DFT results

r²SCAN+rVV10 run on Au6SBr2 [No. 25] finished: formation energy per atom = -0.01 eV per atom